* h-TiAl₂, Cd-for-Al substitution (site 1 of 3), substituted fraction x = 1/24: BLYP electronic DOS in a window of about ±0.4 eV centered on the Fermi energy 0.502 states/eV per atom
* Sc3FeC3 (Cmcm), Pt substituting for Fe, 1 in 4: N12 electronic DOS in a window of about ±0.4 eV centered on the Fermi energy 0.586 states/eV per atom, spin polarization near the Fermi level 3.06 %, total magnetic moment per cell 1.633 Bohr magnetons, maximum atom-resolved spin moment 0.794 Bohr magnetons
* BaScAuTe₃ (Cmcm, no. 63), As-for-Te substitution (3-fold site), substituted fraction x = 1/18: r2SCAN+SOC (remark: doubtful: it includes the strain energy of another functional's geometry) substitutional energy 0.84 eV
* Hf₂RhAu₃ (P4mm, no. 99), (110) face, 4.9 Å thick: HSE06 theoretical Eg 0.00 eV
* Zr₆C₂N, (101) thin film, thickness ≈ 10 Å, indexed as {301} in the underlying tetragonal cell, Ge substituted for the outermost C: PBEsol theoretical Eg 0.00 eV
* MgZn5S3Te3 (P3m1), neutral Zn vacancy (site 1 of 5), 36-atom cell: r2SCAN+D3(BJ)-ATM theoretical energy gap between occupied and unoccupied states 0.000 eV
* HfZrNi₂Ge₄ (P4mm, no. 99): r2SCAN+rVV10+SOC electronic DOS in a window of about ±0.4 eV centered on the Fermi energy 0.595 states/eV per atom
* Pd5Sn (C2/m), (100) surface, 8.3 Å film: PBEsol surface formation energy 1.79 J/m²
* delafossite PdCoO₂ (R3̄m, no. 166), Sn-for-Co substitution, substituted fraction x = 1/7: HSE06 electronic DOS in a window of about ±0.4 eV centered on the Fermi energy 0.144 states/eV per atom
* Mo₃VS₅Se₃ (Pm, no. 6), neutral vanadium antisite on the Se site (site 2 of 3), relative to the pure elements, supercell of 24 atoms: r2SCAN (remark: doubtful: it includes the strain energy of another functional's geometry) formation enthalpy 2.22 eV
* Li₃CeBi₂ (C2/m, no. 12): GAM maximum atom-resolved spin moment 1.171 Bohr magnetons
* RbCrSe₂ (R3m, no. 160), neutral vacant Se site (site 1 of 2), relative to the pure elements, supercell of 28 atoms: PBEsol formation enthalpy 3.03 eV
* CrCoAl₅ (P4/mmm, no. 123), neutral vacant Cr site, supercell of 28 atoms: r2SCAN electronic DOS in a window of about ±0.4 eV centered on the Fermi energy 0.369 states/eV per atom, spin polarization near the Fermi level 3.64 %, total magnetic moment per cell 9.391 Bohr magnetons, maximum atom-resolved spin moment 3.203 Bohr magnetons
* Co₂Ag₂Cu₃ (C2/m, no. 12), (100) face, 8.5 Å thick: optPBE-vdW electronic DOS in a window of about ±0.2 eV centered on the Fermi energy 0.736 states/eV per atom, spin polarization near the Fermi level -62.70 %, maximum atom-resolved spin moment 1.818 Bohr magnetons
* NiZn₆ (Cmcm, no. 63), Al-for-Zn substitution (next to 2 Ni and 7 Zn), substituted fraction x = 1/24: r2SCAN+rVV10 electronic DOS in a window of about ±0.4 eV centered on the Fermi energy 0.246 states/eV per atom
* Mg₆MnFeO₈ (P4/mmm, no. 123), N-for-O substitution (next to 6 Mg), substituted fraction x = 1/16: HSE06 total magnetic moment per cell 1 Bohr magnetons, maximum atom-resolved spin moment 4.498 Bohr magnetons